Calculated properties

Within r2SCAN+rVV10, cubic Laves phase Rh2Sr is found to have a DOS within ~0.4 eV of EF of 1.080 states/eV per atom.